When Sr2LaCoO5 [Fmmm] is calculated with r2SCAN+U, the maximum atomic magnetic moment μ_max is 2.76 μ_B, the volume magnetization μ_0M is 0.00 T and the ferromagnetic stabilization energy relative to the lowest competing magnetic order is -7 meV per magnetic atom.